| formula | space group | system | method | remark | isotropic ³⁵Cl hyperfine coupling a [MHz] | axial ³⁵Cl hyperfine coupling b (A∥ = a + 2b) [MHz] |
|---|---|---|---|---|---|---|
| monoclinic Ga₂O₃ | - | N_O-Cl_O associate, charge +1, spin 1/2, on the O site with 3 Ga at a mean 1.91 Å and the O site with 3 Ga at a mean 1.87 Å, about C1 symmetry, nucleus: Cl with 3 Ga at 2.28 to 2.41 Å, part of the defect, 3.15 Å from the atom with the most spin | DD-PBE0 on HSE06 geometries | the isotropic part lacks core polarization | -0.01 | 1.33 |
| monoclinic O₂Zr | #14 | Ga_Zr-Cl_O associate, charge +1, spin 1/2, on the O site with 3 Zr at a mean 2.09 Å, about C1 symmetry, nucleus: Cl with 1 Ga at 2.34 Å and 2 Zr at 2.50 to 2.62 Å, part of the defect, 2.87 Å from the atom with the most spin | HSE06 | this charge is never the stable one; the isotropic part lacks core polarization; in a test radical the isotropic part was over 25% off the all-electron value | 3.17 | 3.62 |